With PET-OMat-S (machine-learned potential), we obtain for GeSi3 in R3m (-1.5% biaxial strain in the (0001) plane) a total energy per atom referenced to zero strain of 5.895 meV/atom and a mean in-plane stress (negative in compression) of -3.047 GPa. Calculations on orthorhombic CaSnZr2O6 in Pmm2 with WC (remark: doubtful: it relaxed to a cell whose proportions differ from the given one's by over 8%) yield a directionally averaged hole effective mass (harmonic mean) of 1.866 mₑ. With DFT (PBEsol), we obtain for a freestanding sheet of Ge2PBr an EA of 4.3 eV. With PBE+rVV10L, we obtain for a freestanding sheet of Bi2Te2Se (isotropic in-plane strain of +0.75%) an ionization potential of 5.5 eV. With DFT (PBEsol), we obtain for B2 RuAl in Pm-3m (+2% axial strain in the [111] direction) a wavenumber of the lowest-lying optical phonon at the Brillouin zone centre (negative if imaginary) of 293.8 cm-1. Calculations on a freestanding sheet of SnCdSe2 (ε = +3% along the shortest lattice translation, zero transverse strain) with r2SCAN meta-GGA (remark: doubtful) yield an EA of 4.2 eV. With DFT (PBE), we obtain for orthorhombic Ta2VNbO10 in Amm2 a longest center-to-vertex distance in the Ta coordination polyhedron of 2.037 Å. With PBE+D3(BJ), we obtain for trigonal ReMo3SSe7 in P3m1 a volume per atom of 19 Å3/atom. Calculations on Zr3Ni3C in Fd-3m with DFT (PBE) yield a unit-cell parameter a of 11.80 Å. With DFT (PBE), we obtain for cubic ordered V3Sn0.5Ge0.5 in Pm-3 (+3% equibiaxial strain in (001)) a volume per atom of 15 Å3/atom. With DFT (PBEsol), we obtain for tetragonal Ba2TiPbO6 in P4mm (remark: doubtful) a calculated minimum direct band gap of 1.491 eV. With r2SCAN meta-GGA, we obtain for cubic CoIn2O4 in Fd-3m a largest local magnetic moment (spin contribution) of 2.680 μ_B. Calculations on rock-salt GaN (-1.5% equibiaxial strain in (001)) with DFT (PBE) yield a calculated band gap of 0.3 eV. In the lab, unstrained GaN (hexagonal, P63mc) shows a band gap of 3.4 eV. With DFT (PBE), we obtain for monoclinic AgAuCu3Al5 in Cm ((100) plane strained biaxially by -3%, remaining dimensions unchanged) a calculated band gap of 0.0 eV. With PET-MAD-S 1.6 (machine-learned potential), we obtain for trigonal W2MoSe9 in P-3m1 a volume per atom of 29 Å3/atom. Calculations on Ga5Al3N8 in P3m1 with MACE-MPA-0 (machine-learned potential) yield a volume per atom of 11 Å3/atom. With GW (G0W0 from PBE), we obtain for LuF3 in P-3m1 (-2.4% uniaxial strain along [0001]) (remark: doubtful) a calculated minimum direct band gap of 7.397 eV. Calculations on Ga2SeS in P-6m2 with PBE+D3(BJ) yield a calculated minimum direct band gap of 1.085 eV. Calculations on H2Cd2SiO5 in Imm2 with revTPSS yield a calculated band gap of 2.4 eV. With DFT (PBEsol), we obtain for rhombohedral ordered Sc0.5Al0.5N in R-3m ((10-10) plane strained biaxially by +1%, remaining dimensions unchanged) (remark: doubtful) a conduction-band effective mass of 0.36 mₑ. With PBE+D3(BJ), we obtain for trigonal VNb3S4Se4 in P-3m1 (-2% equibiaxial strain in (0001)) a magnetic moment of 0.0 Bohr magnetons per atom. With revPBE, we obtain for a freestanding sheet of Pb3ICl5 a calculated band gap of 3.0 eV. Calculations on Mg3FeSi2O8 in Pmc21 (-1% biaxial strain in the (001) plane) with DFT (PBEsol) yield a magnetic moment of 0.3 Bohr magnetons per atom. Calculations on orthorhombic Ta3CN2 in Imm2 (+1% equibiaxial strain in (001)) with DFT (PBEsol) yield a volume per atom of 12 Å3/atom. Calculations on tetragonal HfZrMoN3 in I4mm with DFT (PBEsol) yield a mass per unit volume of 10.19 g/cc, a mean nearest-neighbour distance of 2.172 Å, a unit-cell parameter a of 3.143 Å, a c-axis lattice parameter of 13.45 Å and a Zr-site bond length averaged over the 6 nearest neighbours of 2.247 Å. Calculations on monoclinic Nb2WMoO8 in C2/m with RPBE yield a DOS within ~0.4 eV of EF of 0.447 states/eV per atom, a spin polarisation of the electronic states near the Fermi level of -4.48 % and a largest local magnetic moment (spin contribution) of 0.797 μ_B. With PET-OMat-S (machine-learned potential), we obtain for ZrTi3Nb2N6 in P4/mmm an elastic stiffness c44 of 91.54 GPa, a Poisson's ratio (Voigt–Reuss–Hill average) of 0.290, a vL (polycrystal) of 8.106 km s⁻¹, an aggregate shear-wave velocity VS of 4.407 km s⁻¹ and a Debye temperature ΘD from the average sound velocity of 666.6 K. Calculations on rock-salt RbCl in Fm-3m with HSE06@PBE yield a calculated band gap of 6.3 eV. Measurements on RbCl (Fm-3m) find a band gap of 8.35 eV (NaCl structure). Calculations on L12 TiPd3 with r2SCAN meta-GGA yield a mean Fermi speed of 2.648 10⁵ m/s. Calculations on Ti2GaAl in P4/mmm (+0.75% biaxial strain in the (001) plane) with r2SCAN meta-GGA yield a volume per atom of 16 Å3/atom. With B3LYP, we obtain for half-Heusler HfPtGe in F-43m a calculated band gap of 2.1 eV. With PBE+D3(BJ), we obtain for trigonal Ta4RuS8 in P-3m1 (+3% equibiaxial strain in (0001)) a volume per atom of 18 Å3/atom.